- solid phase of Zr(BH4)4, molecular crystal, space group P-43m, 1 formula unit per primitive cell: rev-vdW-DF2 (remark: this method missed its lab check on differences between like compounds; melting and decomposition are ignored; the crystal has an imaginary mode; this functional's sublimation energies depend on the pseudopotentials) log10 of the vapor pressure in Pa at -25 °C 0.2, log10 of the vapor pressure in Pa at 25 °C 2.4, log10 of the vapor pressure in Pa at 75 °C 3.9, sublimation temperature T_sub at a vapour pressure of 1 mmHg 291 K
- gaseous WF5(OH)⁻, doublet, anion of: pentafluoro(hydroxo)tungsten: ωB97X-D3(BJ) maximum bond angle θ(F-W-O) 179 degrees
- single gas-phase pair of neutral Na and K atoms, lowest electronic state found: scalar-relativistic r2SCAN HOMO energy at 0.9 Å -3.52 eV, HOMO energy at 1 Å -3.54 eV, HOMO energy at 1.1 Å -3.52 eV, HOMO energy at 1.2 Å -3.46 eV, HOMO energy at 1.3 Å -3.40 eV, HOMO energy at 1.4 Å -3.35 eV
- 2H-aluminum nitride, W_{Al}, charge +3, atom: N with 1 W at 1.88 Å and 3 Al at 2.02 Å, 1.9 Å from the defect: HSE06 ΔSCF on r2SCAN geometries (remark: such values missed their lab check) N 1s core-level binding energy shift from the defect-free crystal 3.04 eV
- pristine Cu(111), Si atom (in SiH3; bonded to 3 H, and to 3 Cu of the surface; one of 2 alike) of reacted Si2H6 (split into 2 × SiH3 (on Cu)), coverage 1.14 per nm²: PBEsol ΔSCF on r2SCAN+rVV10 geometries (remark: its lab check passed, but had no case like this; other products may be lower) EB(Si 2p3/2) (EF = 0, calibrated to one experimental line) 99.65 eV
- amorphous In2O3, O atom (bonded to 4 In; 3.97 Å from the defect) at an O vacancy holding two H (charge 0; as two H on metals; the missing O was bonded to 4 In; nearest metals In at 1.8 Å, In at 2.4 Å, In at 2.5 Å, In at 3.1 Å and In at 3.7 Å): HSE06 on r2SCAN geometries (remark: such values missed their lab check; a learned potential made the glass) C_Q(¹⁷O) 1.73 MHz
- amorphous silicon oxycarbide with 9% C and no H (modelled as Si42C10O64), one HF molecule, at one cell's lowest site, centred 2.61 Å from the nearest atom of the undisturbed glass, closest contact H to O 1.69 Å: r2SCAN+rVV10 (remark: not checked against measurements; the glass is a bond-switching model; for the intact gas, which may also react with the glass) insertion energy (from the gas phase, negative when bound) -0.53 eV, zero-point vibrational energy (ZPVE) correction to the solution energy 0.08 eV
- H⁻ formation from gaseous ZrH3 by electron-induced ion-pair dissociation, leaving ZrH2⁺: ωB97M-V//ωB97X-D3(BJ) (remark: not checked against measurements) thermochemical reaction threshold ΔE(0 K) 9.23 eV
- vacancy-compensated Ba-doped Pca2₁ ZrO2, Ba on 3.12% of cation sites and vacancies on 1.56% of O sites, (111) film at 0% biaxial strain, one quasi-random Zr31BaO63 cell, uniform polarization reversal through the tetragonal structure: r2SCAN+rVV10 (remark: not checked against measurements; the reversed state isn't stable) energy barrier to the tetragonal phase 36.8 meV per formula unit
- the reaction SiBrI2* → SiBrI* + I* on Si-terminated TaSi2(10-12): harmonic transition-state theory on rev-vdW-DF2 (remark: this method missed its lab check on barriers) base-10 logarithm of the forward reaction rate constant in s⁻¹ at 200 °C 11.7, base-10 logarithm of the forward reaction rate constant in s⁻¹ at 300 °C 11.8, base-10 logarithm of the forward reaction rate constant in s⁻¹ at 400 °C 11.9
- (100)-(2×1) Si0.5Ge0.5 with one H on each dimer atom, etch step H(g) → H (on its neighbour Ge), with the surface's Ge-Ge parted (the first reaction of H• near the Si-Ge back bond of (*Ge)(*Si)SiH2; once the site has reacted with 1 H2), at a site where one Ge atom starts bonded to Si at 2.39, Ge at 2.43, Ge at 2.44, Ge at 2.45 Å, 1.22 nm² cell: r2SCAN+rVV10 (remark: this method missed its lab check on barriers; another bond may react more easily; no saddle was found; one random arrangement of the alloy; semilocal DFT tends to lower or remove radicals' barriers) ETS − EIS 0.00 eV
- gas-phase dissociative ionization e⁻ + CH2=NH → CH2⁺ + NH + 2 e⁻, parent molecule: methanimine: CCSD(T)//ωB97X-D3(BJ) thermochemical reaction threshold ΔE(0 K) 17.02 eV
- gaseous Ti(iPr)(OMe)3⁻, doublet, anion of: isopropyltrimethoxotitanium: ωB97X-D3(BJ) lowest sum of Hirshfeld atomic spin populations over one methoxido ligand 0.01, highest Hirshfeld spin population on any one OMe ligand 0.04
- non-crystalline InGaZnO4 formed by cooling at 270 kelvin per picosecond, In atom (neighbours O at 2.06, 2.11, 2.11, 2.17 and 2.20 Å; H at 2.06 Å; nearest metal Zn at 3.17 Å; 2.06 Å from the defect) at interstitial H (charge 0; as H on metal; nearest metals Zn at 1.7 Å, In at 2.1 Å, Ga at 2.7 Å, Zn at 2.8 Å and Ga at 3.0 Å): LAK on r2SCAN geometries (remark: a learned potential made the glass; the structure isn't a minimum in HSE06; this form is never the stable one in HSE06) site-projected s spin magnetisation (PAW sphere) -0.008 electrons, p-projected spin density integrated over the atomic PAW sphere -0.003 electrons, d spin density integrated over the atom's PAW sphere 0.018 electrons
- YAl2 [Fd-3m], Y_Al-V_Al pair: DFT (r2SCAN) (remark: this method missed its lab check on diffusion in compounds) effective E_f of the defect in stoichiometric material at 300 °C 3.28 eV
- carbon-doped oxide (SiCOH) with one CH3 for every three Si (amorphous Si30C10O55H30 model), reaction Si-CH3 + H2O → Si-OH + CH4 of one molecule with one Si-CH3 bond, at one 1.83 Å bond picked for a low product, with the attacked Si bonded to 3 O and 1 C, and the leaving C to 3 H and 1 Si at angles of 109°, 112° and 113° to the bond: r2SCAN on r2SCAN+rVV10 geometries (remark: the same calculation in r2SCAN+rVV10 missed its lab check on reaction energies; the glass is a bond-switching model) reaction energy (relative to the gas-phase molecule and pristine glass, by-product in the gas phase, negative if exothermic) -1.52 eV